DFT results

[HSE06] 4H-silicon carbide (P6₃mc), Ti_Si–P_C, 4H polytype, charge 0, spin 1/2, on the quasi-cubic site of C and the quasi-cubic site of Si, about Cs symmetry, nucleus: C with 3 Si at 1.83 to 1.86 Å and 1 Ti at 1.97 Å, 1.97 Å from the atom with the most spin (remark: not fully relaxed): isotropic ¹³C hyperfine coupling constant = -9.13 MHz, axial component b of the carbon-13 hyperfine tensor (A∥ = a + 2b) = 0.79 MHz, integrated spin magnetization in the atom's Voronoi volume = -0.009 electrons, l = 0 projected spin population in the atom's PAW sphere = -0.002 electrons, net p-electron spin within the atom's projector augmented-wave sphere = -0.014 electrons
[DD-PBE0 on HSE06 geometries] diamond (carbon), Y_C, charge 0, spin 1/2, about Cs symmetry, nucleus: C with 3 C at 1.46 to 1.50 Å and 1 Y at 1.94 Å, with the most spin, mean of 2 alike: isotropic ¹³C hyperfine coupling constant = 44.1 MHz, axial component b of the carbon-13 hyperfine tensor (A∥ = a + 2b) = 40.1 MHz, integrated spin magnetization in the atom's Voronoi volume = 0.308 electrons